When a single gas-phase pair of neutral La and Pb atoms (lowest-lying state found, central collision (b = 0), energy in the centre-of-mass frame) is calculated with scalar-relativistic MP2 (remark: not checked against measurements; lacks spin-orbit coupling, which matters here), the turning-point distance for a collision energy of 1 eV is 2.253 Å, the turning-point distance for a collision energy of 30 eV is 1.662 Å and the turning-point distance for a collision energy of 100 eV is 1.337 Å.